Calculated properties

With rVV10, we obtain for a neutral H interstitial in Pt5S5Se3Te2 (space group P3m1) (45-atom cell, from the pure elements) a defect formation energy of 0.59 eV.